a-Zr-Ni (47 at.% Ni, balance Zr) by r²SCAN (remark: a learned potential made the glass; the density missed its lab check) -> mean coordination by solid-angle shells 12.157, mean bond length by solid-angle shells 2.891 Å